DFT results

compound & symmetry & system & theory & remark & result \\
\hline
In2O3 (amorphous) & - & In atom (bonded to 5 O at 2.09 to 2.19 Å), sample 3, generated by quenching, no defect introduced & HSE06 on r²SCAN geometries & such values missed their lab check, which had only other elements; a learned potential made the glass & ¹¹⁵In NQCC (C_Q) 144 MHz \\
an isolated pair of neutral Sb and Pb atoms & - & lowest electronic state found, head-on collision, by centre-of-mass energy & scalar-relativistic CCSD(T) & not checked against measurements; lacks spin-orbit coupling, which matters here & r_min at 1 eV 2.107 Å; r_min at 3 eV 2.005 Å; r_min at 10 eV 1.812 Å; r_min at 30 eV 1.577 Å; r_min at 100 eV 1.295 Å \\
elementary step *SiH2N(C(CH3)(NCH(CH3)2))(CH(CH3)2) → *SiHN(C(CH3)(NCH(CH3)2))(CH(CH3)2) + *H on the Co/Si termination of CoSi2(110) & - & - & harmonic transition-state theory on RPBE//rev-vdW-DF2 & - & base-10 logarithm of the forward reaction rate constant in s⁻¹ at 200 °C 13.0; base-10 logarithm of the forward reaction rate constant in s⁻¹ at 300 °C 13.1; base-10 logarithm of the forward reaction rate constant in s⁻¹ at 400 °C 13.1; log10 of the reverse rate coefficient in s⁻¹ per surface site at 300 °C, for unit coverages of the reacting species 12.7 \\
the gas-phase ion-pair formation e⁻ + OEt → C2H5⁺ + O⁻ + e⁻ & - & parent molecule: ethoxyl radical & B2GP-PLYP-D3(BJ)//ωB97X-D3(BJ) & not checked against measurements; a structure keeps a stray imaginary mode & thermochemical threshold at 0 K 10.55 eV \\
Ru(0001) whose terrace holds 1.0 Cl atoms per nm² & - & etch step *RuOCl + *Cl → RuOCl2(g) (the Ru is an adatom, and takes Cl from the terrace), 1.01 nm² supercell & rev-vdW-DF2//r²SCAN+rVV10 & not checked against measurements; its electronic state is in doubt & E_rxn to the adsorbed product state 0.86 eV \\
yttrium silicide YSi & Cmcm, No. 63 & Y_Si-V_Si pair & DFT (PBEsol) & not checked against measurements & pairing energy (Si vacancy and Y on Si's site, positive = bound) 1.60 eV \\
Al0.75Sc0.25N:Mg,O (layered hexagonal, planarity enforced, Mg = 2.08% of cations, O = 2.08% of anions) & - & stress-free, Al35Sc12MgN47O SQS supercell, one configuration & r²SCAN+rVV10 & the same calculation in HSE06 missed its lab check & theoretical bandgap energy (counting any defect levels) 2.17 eV \\
hydroxylated α-phase Al2O3(0001) with 15.3 bridging OH per nm², after adsorbing 5.8 HCl per nm² & - & reaction HCl(g) → HCl(surface, split or whole), 1.37 nm² supercell & r²SCAN+rVV10 & not checked against measurements & average ΔE of reaction over the coverage range from zero to the present coverage -0.69 eV; mean differential reaction energy over the coverage step from 4.4 per nm² to this coverage -0.59 eV \\
bare Pt(111) & - & reaction RuCp2 → Ru(C5H5)* + C5H5* (dissociative adsorption), 1.07 nm² cell & RPBE//r²SCAN+rVV10 & not checked against measurements; its electronic state is in doubt & reaction energy relative to the separated reactants 0.18 eV; E_rxn at the most stable site found (product vs. separated reactants) 0.06 eV \\
a-InGaZnO4 at a low density of 5.53 g/cm³ & - & Zn atom (bonded to 4 O; 3.72 Å from the defect) at an O vacancy (charge 0; the missing O was bonded to 1 Ga and 3 Zn; nearest metals Zn at 1.7 Å, Ga at 1.8 Å, Zn at 2.2 Å, Zn at 3.3 Å and Zn at 3.5 Å) & HSE06 on r²SCAN geometries & such values missed their lab check; a learned potential made the glass; the sign means little, as η is near 1 & ⁶⁷Zn quadrupole coupling constant (C_Q) 28.6 MHz \\
amorphous phase of In-Ga-Zn-O with 1:1:4 cation stoichiometry & - & Ga atom (neighbours O at 1.92, 1.94, 1.94 and 2.03 Å; nearest metal Zn at 2.80 Å; 1.77 Å from the defect) with the most spin in its sphere at an O vacancy (charge +1; the missing O was bonded to 1 In, 1 Ga and 2 Zn; nearest metals Ga at 1.8 Å, Zn at 2.2 Å, In at 2.5 Å, Zn at 2.6 Å and Zn at 3.2 Å) & LAK on r²SCAN geometries & not checked against measurements; a learned potential made the glass; the isotropic part lacks core polarization; this form is never the stable one in HSE06 & isotropic hyperfine parameter for ⁶⁹Ga 1707 MHz; principal value of A(⁶⁹Ga) with the smallest magnitude 1652 MHz; ⁶⁹Ga hyperfine coupling Ayy (intermediate-magnitude principal value) 1654 MHz; gallium-69 principal hyperfine parameter A of largest magnitude 1816 MHz \\
gaseous Mo(NtBu)F⁺ & - & triplet, cation of: (tert-butylimido)fluoromolybdenum & PBE0-D3(BJ)//ωB97X-D3(BJ) & the singlet is spin-contaminated, so the true gap is probably about twice this & triplet-to-singlet electronic energy change 0.38 eV \\
Al & Fm-3m, No. 225 & P interstitial defect & DFT (PBEsol) & not checked against measurements; a host atom left its site as it relaxed; may not be converged with the cell's size & defect formation energy relative to the lowest-energy P site 1.38 eV \\
SiBr2N(CH3)2* on Si-terminated Mo3Si(110) & - & - & optB88-vdW//rev-vdW-DF2 & the same calculation in rev-vdW-DF2 missed its lab check & formation energy, gas references CH4, NH3, SiH4, HBr and H2 -2.13 eV \\
hydroxylated α-cristobalite SiO2(101) (single silanols, 4.9 OH/nm²) & - & O atom (in C4H12NOSi; bonded to H and Si; accepting an H bond from O, donating an H bond to O) of the adsorbed product of the step O-SiH2(NEt2)* + N2O → O-SiH(NEt2)(OH)* + N2 (earlier: SiH2(NEt2)2 binds at O-H and loses NEt2 as HNEt2), θ = 0.61 nm⁻² & r²SCAN ΔSCF on r²SCAN+rVV10 geometries & not checked against measurements; the product may have lower forms & O 1s binding energy minus that of O bonded to N in gaseous N2O -3.59 eV; initial-state O 1s chemical shift referenced to N-bonded O in the free N2O molecule -2.19 eV; final-state term of ΔBE(O 1s) vs. gas-phase N2O (reference O bonded to N) -1.40 eV \\
gas-phase reaction Rh(EtCp)(cod) → Rh(CH3)(cod) + cyclo[C(CH2)CHCHCHCH] & - & cod: 1,5-cyclooctadiene & r²SCAN+rVV10//PBE0-D3(BJ) & not checked against measurements & ΔH_298K of reaction 313.0 kJ/mol \\
the aqueous cleavage of the Ga-P bond of Ga(OH)2(H2O)-PH2 (a cluster model of GaP) by HBr & - & 3 further explicit waters, etchant at 1 mol/L, its parts already together, a path on which the metal first binds the new group & LC-ωPBE-D3(BJ)/SMD//B3LYP-D4 & this method missed its lab check; includes the metal's uptake of water; the metal may hold too few waters & G(reactant complex) − G(separated reactants) at 25 °C -24.7 kJ/mol; ΔG‡(TS1) vs. separated reactants (Ga–Br formation, 25 °C) -6.2 kJ/mol; ΔG of the first intermediate (bond unbroken, new non-aqua ligand on the metal) vs. separated reactants at 25 °C -49.6 kJ/mol; ΔG(TS2, 3 H transfers) vs. separated reactants at 25 °C 11.5 kJ/mol; Gibbs energy of the 2nd intermediate with respect to the infinitely separated reactants at 25 °C (bond retained, new group other than water coordinated to the metal) -30.7 kJ/mol; Gibbs free energy of the product complex relative to the separated reactants at 25 °C -46.4 kJ/mol \\
Pt ad-cluster of 6 atoms on Cu(100) & - & lowest-energy structure found, unreacted with the surface & DFT (PBEsol) & the same calculation in r2SCAN+rVV10 missed its lab check; a larger cell may hold a lower, longer shape; rests on an intact structure that is metastable against reacting with the surface; the program warned about an electronic state & Eb = (E_slab + n E_atom − E_cluster/slab)/n 6.01 eV \\
reaction NiCl2* + SiCl3* → NiCl* + SiCl4* on Ni-terminated δ-Ni2Si(100) (axes b < a < c) & - & - & RPBE//rev-vdW-DF2 & further bonds break past the saddle & activation energy relative to the separately adsorbed reactants 1.40 eV \\
the gas-phase reaction Rh(thd)3 + H2 → RhH(thd)2 + Hthd & - & thd: 2,2,6,6-tetramethyl-3,5-heptanedionato & transition-state theory on PBE0-D3(BJ) & not checked against measurements; oxidative addition wasn't searched & log10 of the rate per molecule in s⁻¹ at a co-reactant partial pressure of 100 Pa and 200 °C -12.6; log10 of the rate per molecule in s⁻¹ at a co-reactant partial pressure of 100 Pa and 300 °C -9.6; log10 of the rate per molecule in s⁻¹ at a co-reactant partial pressure of 100 Pa and 400 °C -7.4 \\
MoBr(g) + e⁻ → Mo⁻(g) + Br(g) & - & - & CCSD(T)//ωB97X-D3(BJ) & not checked against measurements; includes a large, rough spin-orbit shift & thermochemical threshold at 0 K 2.46 eV \\
gaseous HfF3Cl & - & name: chlorotrifluorohafnium & binary-encounter-Bethe (BEB) theory on Hartree-Fock orbitals with an ωB97M-V threshold & not checked against measurements; Hartree-Fock's electronic state may differ from DFT's & total ionization cross section at an incident electron energy of 15 eV 0.435 Å²; total ionization cross section at an incident electron energy of 20 eV 1.78 Å²; total ionization cross section at an incident electron energy of 30 eV 4.59 Å²; total ionization cross section at an incident electron energy of 50 eV 7.32 Å²; total ionization cross section at an incident electron energy of 70 eV 8.38 Å²; total ionization cross section at an incident electron energy of 100 eV 8.72 Å² \\
surface-bound Si3H8 on silicon-terminated tetragonal MoSi2(112) & - & - & rev-vdW-DF2 & this method missed its lab check & adsorbate binding energy (negative = attractive) -0.55 eV; formation energy referenced to gas-phase SiH4 and H2 -0.39 eV \\
amorphous In-Ga-Zn oxide (In:Ga:Zn = 1:3:6) & - & Zn atom (neighbours O at 1.94, 2.04, 2.06 and 2.16 Å; nearest metal Ga at 3.02 Å; 4.23 Å from the defect) at an O vacancy (charge +1; the missing O was bonded to 1 Ga and 2 Zn; nearest metals Ga at 1.6 Å, Zn at 1.7 Å, Zn at 2.6 Å, Ga at 3.0 Å and Zn at 3.7 Å) & LAK on r²SCAN geometries & not checked against measurements; a learned potential made the glass; the isotropic part lacks core polarization; this form is never the stable one in HSE06 & isotropic ⁶⁷Zn hyperfine coupling constant 2.4 MHz; ⁶⁷Zn hyperfine principal value (smallest in magnitude) 1.9 MHz; principal ⁶⁷Zn hyperfine coupling constant of intermediate magnitude 2.5 MHz; principal value of A(⁶⁷Zn) with the largest magnitude 2.9 MHz \\